First-principles data

r²SCAN run on InBiTe (Pnma), Sb_Te defect, 25% Sb substitution finished: lattice constant a = 17.12 Å, lattice constant b = 4.376 Å, lattice constant c = 5.664 Å, mean distance from the doped site to its 3 nearest neighbours = 2.870 Å, change in volume per atom = -2.045 %
PBEsol run on NiSi2, (311) film, about 15 Å thick finished: lattice constant a = 3.810 Å, lattice constant b = 12.64 Å, mean distance to the nearest neighbour = 2.292 Å, height between the outermost atoms = 13.61 Å
r²SCAN run on TiRhAs (P31m) finished: lattice constant a = 6.467 Å, lattice constant c = 3.730 Å
r²SCAN run on zinc-blende indium monophosphide (F-43m), Ni_In defect, substituted fraction x = 1/16 finished: lattice constant a = 5.859 Å, mean distance from the doped site to its 4 nearest neighbours = 2.285 Å, change in volume per atom = -2.429 %
PBEsol run on L12 trinickel silicide, Cr_Si defect, substituted fraction x = 1/8 finished: lattice constant a = 3.465 Å, mean distance from the doped site to its 12 nearest neighbours = 2.451 Å, change in volume per atom = 0.328 %
PBEsol run on RuCo3 (P-6m2) finished: lattice constant a = 2.552 Å, lattice constant c = 7.953 Å, density = 10.29 g/cm³, mean distance to the nearest neighbour = 2.450 Å, shortest distance between two atoms = 2.426 Å
r²SCAN run on Hf5Mn4Ga (P4/mmm) finished: lattice constant a = 3.289 Å, lattice constant c = 16.40 Å, density = 11.06 g/cm³, mean distance to the nearest neighbour = 2.829 Å, shortest distance between two atoms = 2.793 Å
r²SCAN run on Pt5GaP (P4/mmm), Pb_Ga defect, substituted fraction x = 1/4 finished: lattice constant a = 3.929 Å, lattice constant c = 6.985 Å, mean distance from the doped site to its 12 nearest neighbours = 2.886 Å, change in volume per atom = 2.240 %